Crystal & Symmetry & Theory & Result \\
\hline
CuPdTe$_2$ & C2/m & r²SCAN & absorption of a small sphere in water (400 to 700 nm) 29 μm²/μm³; absorption of a small sphere in water (700 to 1350 nm) 5.4 μm²/μm³ \\
BiLa$_7$N$_2$Sb$_2$ & I4/mmm & r²SCAN+rVV10 & absorption of a small sphere in water (400 to 700 nm) 14 μm²/μm³; absorption of a small sphere in water (700 to 1350 nm) 15 μm²/μm³ \\
BiIrMg$_3$ & Pmma & r²SCAN & states at the Fermi level per eV per atom of its element (Ir 5d) 0.33; states at the Fermi level per eV per atom of its element (Bi 6s) 0.035; states at the Fermi level per eV per atom of its element (Bi 6p) 0.44 \\
Fe$_3$O$_3$S$_2$Sr$_2$ & Pbam & r²SCAN & elastic constant (C44) 57.6 GPa; elastic constant (C55) 67.0 GPa; elastic constant (C66) 42.0 GPa \\
CoGa$_2$Ir & P4/mmm & r²SCAN & elastic constant (C11) 329 GPa; elastic constant (C12) 144 GPa; elastic constant (C13) 174 GPa; elastic constant (C33) 264 GPa; elastic constant (C44) 104 GPa; elastic constant (C66) 103 GPa \\
YNiSi & Pnma & r²SCAN & colour CIELAB (L*) 73; colour CIELAB (a*) 2; colour CIELAB (b*) 5; colour CIELAB (C*) 6 \\
Rh$_2$SbTe$_3$ & Pm & r²SCAN & plasma frequency 3.13 eV; rms Fermi velocity 4.42 ×10⁵ m/s; resistivity times mean free path 24.0 ×10⁻¹⁶ Ω m²; lowest plasma frequency 2.78 eV; highest plasma frequency 3.38 eV; resistivity times mean free path along best axis 21.4 ×10⁻¹⁶ Ω m² \\
C$_{10}$H$_{12}$N$_2$O$_6$S$_2$ & P2$_1$/c & r²SCAN+rVV10 & electron density of states mass 3.4 m_e; effective density of conduction states at 300 K 1.5e+20 per cm³; distance to the next conduction band 0.08 eV; hole mass 2.0 m_e; hole density of states mass 3.0 m_e; effective density of valence states at 300 K 1.3e+20 per cm³ \\